Computed values

5-fold site on the GaF3(01-12) surface, ligand transfer F* + SiCl4 → Cl* + SiFCl3, which hands Cl to a top Ga atom (originally bonded to 5 F; already with 1 Cl in place of as many F), 2.01 nm² slab cell | r2SCAN+rVV10 (remark: other bonds change too; the saddle covers only a later part of the step) | r(Cl-Ga) at the TS, bond formed 2.33 Å | r(Si-F) at the TS, bond formed 1.67 Å | Si-Cl separation at the saddle point (bond broken in the reaction) 2.54 Å | F-Ga separation at the saddle point (bond broken in the reaction) 1.95 Å | ω_imag at the TS, lower bound on its absolute value 87 cm^-1